Computed values

Mg2PdBi [P4/mmm]; r2SCAN meta-GGA; density of states within about 0.4 eV of the Fermi level: 0.345 states/eV per atom
B1 C1 Co1 La1(001) [P4/nmm], film 7.7 angstroms in thickness; PBEsol+DMFT; largest lasting moment of a d shell in the paramagnet: 0.509 μB; largest instantaneous moment of a d shell: 1.458 μB; mass enhancement of the quasiparticles: 1.664
MgScCrS4 [Imma]; PBEsol+DMFT; largest lasting moment of a d shell in the paramagnet: 3.140 μB; largest instantaneous moment of a d shell: 3.340 μB
4H(a)-tantalum diselenide, vanadium-for-Ta substitution (site 1 of 3), site fraction 1/12; r2SCAN meta-GGA (remark: doubtful: it includes the strain energy of another functional's geometry); substitution energy: -0.26 eV
USiSe [I4/mmm]; DFT (PBEsol); density of states within about 0.2 eV of the Fermi level: 1.591 states/eV per atom; spin polarisation near the Fermi level: 65.90 %; largest spin moment on one atom: 1.381 μB
Ni5Al3 [Cmmm]; PET-OMat-S (machine-learned potential); volume: 11.6 Å³/atom
AlIn2Ga3PAs5 [R3]; DFT-LDA; onset of strong absorption (10 per μm): 1.857 eV; reflectance at 589 nm: 38.50 %; refractive index at 589 nm: 4.186; extinction coefficient at 589 nm: 0.578; refractive index at 193 nm: 1.070; extinction coefficient at 193 nm: 2.537
Ga2ScAl3N4P2 [Cm]; r2SCAN meta-GGA; theoretical band gap: 0.32 eV
Ca-La-Zn-Ga compound Ca2LaZn2Ga2 [R-3m], (11-20)-oriented surface, film 8.8 angstroms in thickness; DFT (PBEsol); work function: 3.46 eV
Ge5 Si3 [Amm2]; DD-PBE0; theoretical widest gap near the Fermi level: 0.593 eV; theoretical gap between filled and empty levels: 0.593 eV
Fe-Pt-Ni compound FePt2Ni2 [R3m], (11-20)-oriented surface, film 8.0 angstroms in thickness; DFT (PBEsol); density of states within about 0.2 eV of the Fermi level: 1.331 states/eV per atom; spin polarisation near the Fermi level: -62.23 %; largest spin moment on one atom: 3.050 μB
Ge1 Si10 Sn1 [P3m1]; r2SCAN meta-GGA; lattice constant a: 3.925 Å; lattice constant c: 19.28 Å